Simulation summary

crystal, space group, system, method, result
CuCd2GaS4, "I-42m, #121", "Mg_Cu, 1 in 5", PET-MAD-S 1.6 (machine-learned potential), substitution energy E_sub -1.88 eV
GeBi2Sb2Te7, "P-3m1, #164", -, rev-vdW-DF2, unit-cell edge length a 4.346 Å; unit-cell parameter c 23.83 Å
Rb2GeSe3, "C2/m, #12", "I_Se (site 1 of 3), 5.56% I", HSE06@PBE, calculated highest occupied to lowest unoccupied eigenvalue gap 0.790 eV; maximum local spin moment 0.135 μB
In2SeS, "R3m, #160", "freestanding sheet, 1 layer", PBE+D3(BJ), cleavage energy 0.31 J m-2